Computed values

At the r²SCAN+SOC level, ZnCuSr2 (R3m, rhombohedral) shows a density of states within about 0.2 eV of the Fermi level of 0.670 states/eV per atom and a mean Fermi velocity of 5.111 10⁵ m/s.

At the WC level, Cu2LaAsP (I4mm, tetragonal) shows a density of states within about 0.2 eV of the Fermi level of 0.333 states/eV per atom.

According to DFT (PBEsol), PdCu3 (Cmcm) (on the lattice of PdZn3) has a density of states within about 0.2 eV of the Fermi level of 0.366 states/eV per atom.

At the DFT-LDA level, Cu4MnSe4 (I-42m) (at 16 GPa) shows a density of states within about 0.2 eV of the Fermi level of 0.306 states/eV per atom, a spin polarisation near the Fermi level of 96.24 % and a largest spin moment on one atom of 2.898 μB.

According to BLYP, ScPdAg4 (F-43m) has a density of states within about 0.2 eV of the Fermi level of 0.764 states/eV per atom.

At the rev-vdW-DF2 level, VW2 (I4/mmm) shows a density of states within about 0.2 eV of the Fermi level of 0.452 states/eV per atom and a mean Fermi velocity of 6.895 10⁵ m/s.

At the LAK level, VHfSe2Te2 (P2/m, monoclinic) shows a density of states within about 0.2 eV of the Fermi level of 0.294 states/eV per atom, a spin polarisation near the Fermi level of 47.49 % and a largest spin moment on one atom of 1.689 μB.

At the r2SCAN meta-GGA level, CuV3 (Cmmm, orthorhombic) shows a density of states within about 0.2 eV of the Fermi level of 0.888 states/eV per atom, a mean Fermi velocity of 3.396 10⁵ m/s, a Drude plasma energy (mean over directions) of 5.258 eV and a resistivity times mean free path, ρλ (mean over directions) of 7.624 10⁻¹⁶ Ω m².

According to DFT (PBEsol), Sc3ZnAl3Si2 (P-62m) has a density of states within about 0.2 eV of the Fermi level of 0.532 states/eV per atom, a shear modulus (Hill average) of 63.85 GPa, a Young's modulus (Hill average) of 158.0 GPa, an elastic constant C11 of 176.6 GPa, an elastic constant C12 of 64.65 GPa and an elastic constant C13 of 63.52 GPa.

According to MS-PBEl, AlIr3Ti2 (P4/mmm, tetragonal) has a density of states within about 0.2 eV of the Fermi level of 0.528 states/eV per atom.

According to DFT (PBEsol), Nb5Pd (Cmmm) (+2% biaxial strain in the (010) plane, other dimensions held) has a density of states within about 0.2 eV of the Fermi level of 0.893 states/eV per atom, an energy relative to the unstrained cell of 17.06 meV/atom and a mean in-plane stress, positive in tension of 7.689 GPa.

At the r2SCAN meta-GGA level, B2 PtSc (Pm-3m, cubic) shows a density of states within about 0.2 eV of the Fermi level of 0.556 states/eV per atom and a mean Fermi velocity of 7.669 10⁵ m/s.